Calculated properties

r2SCAN predicts that tetragonal LaYNb (P4/nmm) has an imaginary part of the interband dielectric function at 3 eV of 13 and an imaginary part of the interband dielectric function at 5 eV of 5.2.

r2SCAN gives trigonal Ca$_{3}$Au$_{4}$Zn$_{2}$In$_{2}$ (P$\bar{3}$m1) a formation energy of -0.60 eV atom⁻¹.

r2SCAN gives tetragonal ScRuRhSi$_{2}$ (I$\bar{4}$m2) a free-carrier plasma frequency of 4.99 eV, a root-mean-square Fermi velocity of 6.72 ×10⁵ m/s, a figure of merit ρ$_{0λ}$ of 13.4 ×10⁻¹⁶ Ω m², a minimum unscreened plasma frequency of 4.41 eV, a maximum plasma energy ħω_p of 5.99 eV and a figure of merit ρλ along the optimal transport axis of 9.54 ×10⁻¹⁶ Ω m².

r2SCAN gives tetragonal Ni$_{3}$GaAl$_{2}$ (P4/mmm) a reflectance at 450 nm of 46 %, a reflectance at 550 nm of 37 %, a reflectance at 633 nm of 32 % and a reflectance at 650 nm of 33 %.

r2SCAN predicts that tetragonal MgAg$_{9}$Ga$_{2}$ (P4/mmm) has an imaginary part of the interband dielectric function at 0.5 eV of 100, an imaginary part of the interband dielectric function at 0.75 eV of 51, an imaginary part of the interband dielectric function at 1 eV of 26, an imaginary part of the interband dielectric function at 1.25 eV of 17, an imaginary part of the interband dielectric function at 1.5 eV of 11 and an imaginary part of the interband dielectric function at 2 eV of 3.1.

r2SCAN predicts that rhombohedral BaAg$_{2}$Zn (R$\bar{3}$m) has a Ba 5d partial density of states at the Fermi level per eV per Ba atom of 0.77, an Ag 4d partial density of states at the Fermi level per eV per Ag atom of 0.038 and a Zn 3d partial density of states at the Fermi level per eV per Zn atom of 0.005.

r²SCAN+rVV10 predicts that Ca6P3F (Cmc21) has an average volume per atom of 25.8 Å^3/atom.

r²SCAN+rVV10 gives triclinic SeF (P1) a selenium 4p occupation number per atom of 3.3, a normalized first moment of the occupied Se 4p projected density of states about the VBM of -2.99 eV, a fluorine 2p occupation number per atom of 5.3 and a normalized first moment of the occupied F 2p projected density of states about the VBM of -5.47 eV.